* Fe2CoPd (P4/mmm), (110) slab, 3.9 Å thick film: DFT-PBE N(E) within ~0.2 eV of EF 0.870 states/eV per atom, spin polarisation near the Fermi level -62.85 %, maximum local spin moment 2.954 μB
* NiAgAl2 (R-3m), (11-20) slab, 4.2 Å thick film: r2SCAN+rVV10 N(E) within ~0.2 eV of EF 0.665 states/eV per atom
* TaSiAs (P4/nmm), (100) surface, 3.5 Å film: DFT-PBEsol N(E) within ~0.2 eV of EF 0.532 states/eV per atom
* MoGeSi (I4mm), (110) slab, 6.9 Å thick film: DFT-r2SCAN N(E) within ~0.2 eV of EF 0.664 states/eV per atom
* ordered HfS0.5SeTe0.5 (Pm), nanosheet, 1L nanosheet: PBE+rVV10L (remark: doubtful) N(E) within ~0.2 eV of EF 0.102 states/eV per atom
* TiNiSi2 (Pmn2_1), (100) slab, 5.7 Å thick film: DFT-PBE N(E) within ~0.2 eV of EF 0.727 states/eV per atom
* Ga2NP (P3m1): vdW-DF-C09 N(E) within ~0.2 eV of EF 0.084 states/eV per atom
* BaAl4 (I4/mmm), (100) slab, 6.9 Å thick film: DFT-PBE (remark: doubtful) N(E) within ~0.2 eV of EF 0.652 states/eV per atom
* body-centered cubic V, (110) slab, 10.5 Å thick film: DFT-PBE N(E) within ~0.2 eV of EF 1.620 states/eV per atom
* TiS2 (P-3m1), nanosheet, 2 monolayers: DFT-r2SCAN (remark: doubtful) N(E) within ~0.2 eV of EF 0.079 states/eV per atom
* 2H-TaS2, nanosheet, 4 monolayers: vdW-DF-cx N(E) within ~0.2 eV of EF 0.755 states/eV per atom
* ordered Zr0.5Ti0.5Si2 (F222), (110) slab, 6.4 Å thick film: DFT-PBE N(E) within ~0.2 eV of EF 0.527 states/eV per atom
* MoSi2-type Ti2Zn, (001) slab, 10.7 Å thick film: DFT-PBEsol N(E) within ~0.2 eV of EF 1.355 states/eV per atom
* ZrNbCN (P3m1), (11-20) surface, 7.8 Å film: DFT-PBE N(E) within ~0.2 eV of EF 0.555 states/eV per atom
* Bi, (11-20) film, about 12 Å thick, with In for the outermost Bi: DFT-PBEsol N(E) within ~0.2 eV of EF 0.597 states/eV per atom
* Ir3Ni2 (C2/m), (100) slab, 11.3 Å thick film: DFT-PBEsol N(E) within ~0.2 eV of EF 1.463 states/eV per atom
* ordered W0.5Mo0.5O2 (Cmmm), (010) slab, 14.0 Å thick film: PBEsol+U N(E) within ~0.2 eV of EF 0.355 states/eV per atom
* YbZrSi2 (Amm2), (010) slab, 4.1 Å thick film: DFT-PBE (remark: doubtful) N(E) within ~0.2 eV of EF 0.815 states/eV per atom
* NiAs-type CrSb (P63/mmc), (10-10) surface, 10.4 Å film: DFT (LDA) N(E) within ~0.2 eV of EF 0.465 states/eV per atom, spin polarisation near the Fermi level 49.61 %, maximum local spin moment 3.502 μB
* CaGa3Si (I4mm), (100) surface, 6.8 Å film: DFT-PBE N(E) within ~0.2 eV of EF 0.345 states/eV per atom
* Heusler MnNi2Sb (Fm-3m), (110) surface, 8.3 Å film: DFT (LDA) N(E) within ~0.2 eV of EF 0.617 states/eV per atom, spin polarisation near the Fermi level -6.95 %, maximum local spin moment 3.632 μB
* NbW (Cmmm), (010) slab, 9.0 Å thick film: r2SCAN+SOC N(E) within ~0.2 eV of EF 0.806 states/eV per atom
* ScAu2 (I4/mmm), (100) slab, 8.8 Å thick film: DFT-PBEsol N(E) within ~0.2 eV of EF 0.541 states/eV per atom
* VNbS4 (Cmmm), (010) slab, 16.6 Å thick film: DFT-PBE N(E) within ~0.2 eV of EF 0.612 states/eV per atom
* PdTa2S3Se3 (Cm): PBE+D3(BJ) N(E) within ~0.2 eV of EF 0.182 states/eV per atom
* CoAl6 (Immm), (010) slab, 5.6 Å thick film: DFT-PBE N(E) within ~0.2 eV of EF 0.541 states/eV per atom
* TiPtSi2 (Pmn2_1), (010) slab, 5.5 Å thick film: DFT-PBE N(E) within ~0.2 eV of EF 0.790 states/eV per atom
* Ta2CS, (11-20) film, about 8 Å thick (on the ordered crystal's own axes), with B for the outermost C: DFT-PBEsol N(E) within ~0.2 eV of EF 0.550 states/eV per atom
* RuCo5 (C2/m), (100) slab, 6.1 Å thick film: DFT-r2SCAN N(E) within ~0.2 eV of EF 1.036 states/eV per atom, spin polarisation near the Fermi level -49.25 %, maximum local spin moment 1.990 μB
* Ni3Cu3Al2 (R-3m), (11-20) slab, 6.1 Å thick film: r2SCAN+rVV10 N(E) within ~0.2 eV of EF 0.564 states/eV per atom
* Ti (Fm-3m), (110) slab, 12.9 Å thick film: DFT-PBEsol N(E) within ~0.2 eV of EF 1.623 states/eV per atom
* Ni2TlS2 (I4/mmm), (101) surface, 10.7 Å film: r2SCAN+rVV10 N(E) within ~0.2 eV of EF 0.854 states/eV per atom